When BiTeO4 (No. 5) is calculated with r2SCAN, the rms vibrational amplitude of bismuth along a single axis at T = 0 K is 0.033 Å, the rms vibrational amplitude of tellurium along a single axis at T = 0 K is 0.032 Å and the rms vibrational amplitude of oxygen along a single axis at T = 0 K is 0.059 Å.
When BaCdPF (P4/nmm) is calculated with r2SCAN, the rms vibrational amplitude of barium along a single axis at T = 0 K is 0.039 Å, the rms vibrational amplitude of cadmium along a single axis at T = 0 K is 0.043 Å, the rms vibrational amplitude of phosphorus along a single axis at T = 0 K is 0.053 Å and the rms vibrational amplitude of fluorine along a single axis at T = 0 K is 0.066 Å.